DFT results

When a pair made of fluorine on the carbon site and a silicon-on-carbon antisite defect in 4H-SiC (P6_3mc) (kk configuration on the C sublattice in 4H, 0 charge state, total spin 1/2, near-C1 symmetry) is calculated with PBEsol on HSE06 geometries, the net spin on all the C atoms is 0.29 electrons, the net spin on all the F atoms is 0.05 electrons and the net spin on all the Si atoms is 0.66 electrons.